| compound | space group | system | method | ¹³C hyperfine A-tensor eigenvalue closest to zero [MHz] | ¹³C hyperfine principal value A2 (intermediate in magnitude) [MHz] | principal ¹³C hyperfine coupling constant of largest magnitude [MHz] | core spin-polarisation contribution to the ¹³C Fermi contact term [MHz] |
|---|---|---|---|---|---|---|---|
| C | Fd-3m | Be on C's site next to Mg on C's site, charge -1, spin 1/2, about Cs symmetry, nucleus: C with 4 C at 1.53 to 1.55 Å, 2.38 Å from the atom with the most spin, mean of 2 alike | HSE06 | 22.4 | 22.7 | 36.7 | -4.47 |
| 4H-SiC | P63mc | Nb on Si's site, 4H polytype, charge -1, spin 1, on the quasi-cubic site of Si, about C3v symmetry, nucleus: C with 4 Si at 1.88 Å, 4.24 Å from the atom with the most spin, mean of 6 alike | HSE06 | 4.02 | 4.23 | 5.40 | -0.21 |